DFT results

crystal, space group, theory, remark, result
AlInN2, R-3m, DFT-PBEsol, doubtful, electron band mass 0.19 m_e
Pb2SrCaTi4O12, I4/mmm, DFT (LDA), -, ρ 6.697 g/cm^3; ⟨d_NN⟩ 2.078 Å; unit cell dimension a 5.453 Å; unit-cell parameter c 15.43 Å; average Pb-site bond length (12 nearest neighbors) 2.759 Å